ZnInGaO4 (R3m), Sn on In's site, ordered model, charge +1, no free-carrier scattering, 1e20 defects/cm³ by PBEsol (partly with r2SCAN force constants) + T-matrix and Boltzmann transport (remark: the same calculation in r2SCAN missed its lab check on dopants that give free carriers; the defect's scattering is probably a little low; the real, disordered material conducts heat much less well) -> average phonon-defect scattering rate at 1 THz due to force-constant changes only 0.051 ns⁻¹, average phonon-defect scattering rate at 1.5 THz due to force-constant changes only 0.22 ns⁻¹, average phonon-defect scattering rate at 4 THz due to force-constant changes only 17 ns⁻¹
4H-SiC, substitutional Ru on the Si site (Ru_Si), 4H host, 1 × 10^20 cm^-3 spin-1/2 defects of charge +1 on hexagonal silicon sites, scattering by free electrons and holes omitted by HSE06 (partly with r2SCAN force constants) + T-matrix and Boltzmann transport (remark: the same calculation in r2SCAN missed its lab check on dopants that give free carriers; the defect's scattering is probably a little low; leaves out scattering by the defect's spin or reorientation; rough, as its electronic state depends on the k-points; the force constants are rough) -> average phonon-defect scattering rate at 2 THz due to force-constant changes only 0.089 ns⁻¹, average phonon-defect scattering rate at 3 THz due to force-constant changes only 0.46 ns⁻¹, average phonon-defect scattering rate at 4 THz due to force-constant changes only 1.5 ns⁻¹, average phonon-defect scattering rate at 6 THz due to force-constant changes only 18 ns⁻¹, average phonon-defect scattering rate at 8 THz due to force-constant changes only 100 ns⁻¹, average phonon-defect scattering rate at 12 THz due to force-constant changes only 61 ns⁻¹
diamond cubic Si (Fd-3m), interstitial Pd, neutral, 1e20 defects/cm³ by r2SCAN + T-matrix and Boltzmann transport (remark: this method missed its lab check; rough, as an atom is too loosely held to be harmonic) -> average phonon-defect scattering rate at 1 THz due to force-constant changes only 0.53 ns⁻¹, average phonon-defect scattering rate at 1.5 THz due to force-constant changes only 3.8 ns⁻¹, average phonon-defect scattering rate at 2 THz due to force-constant changes only 25 ns⁻¹, average phonon-defect scattering rate at 3 THz due to force-constant changes only 280 ns⁻¹, average phonon-defect scattering rate at 4 THz due to force-constant changes only 120 ns⁻¹, average phonon-defect scattering rate at 6 THz due to force-constant changes only 40 ns⁻¹
beta-Ga₂O₃, Si at an interstitial site (Siᵢ), q = +4, defect density 1×10²⁰ cm⁻³, without phonon-carrier scattering by PBEsol (partly with r2SCAN force constants) + T-matrix and Boltzmann transport (remark: the same calculation in r2SCAN missed its lab check on dopants that give free carriers; the defect's scattering is probably a little low; the longest shear waves are probably too slow; rough, as a distortion around the defect is nearly unstable) -> average phonon-defect scattering rate at 1 THz due to force-constant changes only 430 ns⁻¹
bixbyite In₂O₃, substitutional Zn on the In site (Zn_In), indium site with C2 site symmetry, charge +3, 2 unpaired electrons, no scattering by free carriers, 1e20 defects per cm³ by HSE06 (partly with r2SCAN force constants) + T-matrix and Boltzmann transport (remark: the same calculation in r2SCAN missed its lab check on dopants that give free carriers; the defect's scattering is probably a little low; leaves out scattering by the defect's spin or reorientation; rough, as an atom is too loosely held to be harmonic) -> average phonon-defect scattering rate at 0.5 THz due to force-constant changes only 0.32 ns⁻¹, average phonon-defect scattering rate at 1 THz due to force-constant changes only 8.5 ns⁻¹, average phonon-defect scattering rate at 1.5 THz due to force-constant changes only 120 ns⁻¹, average phonon-defect scattering rate at 2 THz due to force-constant changes only 60 ns⁻¹, average phonon-defect scattering rate at 3 THz due to force-constant changes only 130 ns⁻¹, average phonon-defect scattering rate at 4 THz due to force-constant changes only 130 ns⁻¹